Calculated properties

4H-SiC (space group P63mc), Sc on Si's site next to Ti on Si's site, 4H polytype, charge 0, spin 1/2, on the quasi-cubic site of Si and the quasi-cubic site of Si, about C1 symmetry, nucleus: C with 4 Si at 1.90 to 1.93 Å, 3.19 Å from the atom with the most spin by r²SCAN on HSE06 geometries (remark: in a test radical the isotropic part was over 25% off the all-electron value) -> A_iso(¹³C) 6.49 MHz, b(¹³C) (where A∥ = a + 2b) 3.50 MHz
C (space group No. 227), O_C–Sn_C complex, charge -1, spin 1/2, about C1 symmetry, nucleus: C with 1 O at 1.30 Å and 3 C at 1.50 to 1.55 Å, 3.06 Å from the atom with the most spin by r²SCAN on HSE06 geometries (remark: in a test radical the isotropic part was over 25% off the all-electron value) -> A_iso(¹³C) 32.4 MHz, b(¹³C) (where A∥ = a + 2b) 5.56 MHz